DFT results

Task: estimate the GGA-PBEsol result for Au2ZnAgPd4In4 (space group Cm) (remark: doubtful: the cell and its end members may not have kept one structure).
Answer: mixing enthalpy with respect to P3m1 AuAgPd2In2 and P3m1 AuZnPd2In2 -1.207 meV per atom